1. HfTiV2O8 (Pm, No. 6), +2.4% (010) biaxial strain: PET-OMat-S (machine-learned potential) volume 18.2 Å³ per atom
2. Cd2SeTe (P-4m2, No. 115): PBE volume 33.1 Å³ per atom